DFT results

## 1T-TaSe2
DFT-LDA results
density of states N(E) averaged over approximately EF ± 0.2 eV: 0.490 states/eV per atom
mean carrier speed at the Fermi energy: 5.686 10⁵ m/s

## AgCu2Sn (space group F-43m, #216)
r2SCAN+rVV10 results
density of states N(E) averaged over approximately EF ± 0.2 eV: 0.209 states/eV per atom
mean carrier speed at the Fermi energy: 12.87 10⁵ m/s

## HfNb4N5 (space group Immm, #71)
DFT (PBE) results
density of states N(E) averaged over approximately EF ± 0.2 eV: 0.349 states/eV per atom

## WRh3 (space group P63/mmc, #194)
DFT (PBEsol) results
density of states N(E) averaged over approximately EF ± 0.2 eV: 0.731 states/eV per atom

## Zr2SiGe (space group C2/m, #12)
DFT (PBEsol) results
density of states N(E) averaged over approximately EF ± 0.2 eV: 0.417 states/eV per atom
mean carrier speed at the Fermi energy: 4.066 10⁵ m/s

## Ba2TiRuO6 (space group P4/mmm), -1.5% biaxial strain in the (001) plane, other dimensions held
DFT-LDA results
density of states N(E) averaged over approximately EF ± 0.2 eV: 0.367 states/eV per atom

## ZrTe2, 2D slab, uniaxial Δa/a0 = -0.5%, with a the shortest lattice vector
DFT (PBE) results
density of states N(E) averaged over approximately EF ± 0.2 eV: 0.335 states/eV per atom

## Pb2Ti2P3Cl3 (space group P-6m2), at 0.5 GPa
r2SCAN meta-GGA results
density of states N(E) averaged over approximately EF ± 0.2 eV: 0.314 states/eV per atom

## B1 YBi
DFT (PBE) results
density of states N(E) averaged over approximately EF ± 0.2 eV: 0.151 states/eV per atom
mean carrier speed at the Fermi energy: 6.989 10⁵ m/s
intraband plasma frequency ωp (isotropic average): 2.426 eV
ρ0λ averaged over transport directions: 59.71 10⁻¹⁶ Ω m²

## orthorhombic Ag3Sn
PBE+D3 results
density of states N(E) averaged over approximately EF ± 0.2 eV: 0.289 states/eV per atom

## TaMoN2 (space group P-3m1)
DFT (PBEsol) results
density of states N(E) averaged over approximately EF ± 0.2 eV: 0.404 states/eV per atom
mean carrier speed at the Fermi energy: 6.092 10⁵ m/s

## CoNiAu2Sn4 (space group P2/m, #10), ε_biax = +3% in the (100) plane
LAK results
density of states N(E) averaged over approximately EF ± 0.2 eV: 0.462 states/eV per atom